crystal, symmetry, theory, polycrystalline shear wave velocity [km s⁻¹], Debye temperature (elastic) [K]
PtS₄Sn, #13, PET-OMat-S (machine-learned potential), 2.256, 262.3
GaGeMn₆, #187, r²SCAN, 2.973, 399.3